DFT results

With DFT (r2SCAN), we obtain for the (001) surface of tetragonal BaTiO3 (barium titanium oxide) [P4mm] (tetragonal perovskite structure, 16.5 Å slab, with a stepped cut in a cell of 7.94 × 7.94 Å, on one of the slab's two faces, for the Ba atom 0.09 Å below the outermost atom) (remark: in r2SCAN the structure is unstable, or nearly so, even before it's strained; may depend on the slab's thickness) a q_Bader of 1.54 e and a shortest Ba-O interatomic distance of 2.697 Å.
Calculations on the (210) surface of ZrN [Fm-3m] (15.4 Å slab, with a stepped cut in a cell of 4.59 × 10.25 Å, for the Zr atom 0.13 Å below the outermost atom) with DFT (r2SCAN) (remark: r2SCAN probably overstates the clean faces' magnetism) yield a q_Bader of 1.95 e, a shortest Zr-N interatomic distance of 2.091 Å and a magnetic moment on the atom of 0.00 Bohr magnetons.